Mg4TeO7 [R3] by DFT-PBEsol (remark: doubtful: the cell and its end members may not have kept one structure) => energy relative to the composition-weighted average of MgO2 and MgTe2 in their Pa-3 forms 235.0 meV per atom